Simulation summary

Formula & Symmetry & Method & Formation enthalpy [eV/atom] \\
\hline
WCo$_{2}$Ni$_{2}$Si$_{7}$ & R3m & PET-OMat-S (machine-learned potential) & -0.33 \\